Crystal	Space group	Case	Functional	Result
GeSi3C3Sn	P3m1	at 3 GPa	rev-vdW-DF2	DOS within ~0.2 eV of EF 0.226 states/eV per atom
PtPd3Ni2Si3	Amm2, orthorhombic	uniaxially strained by +1% along [100]	LDA (VWN)	DOS within ~0.2 eV of EF 0.222 states/eV per atom
Fe5Ni	Cmmm, orthorhombic	-	DFT-PBE	DOS within ~0.2 eV of EF 0.842 states/eV per atom; spin polarization near EF -54.10 %; highest spin magnetic moment among all atomic sites 2.649 Bohr magnetons
Ta3W2C5	R-3m, rhombohedral	-	DFT-PBEsol	DOS within ~0.2 eV of EF 0.326 states/eV per atom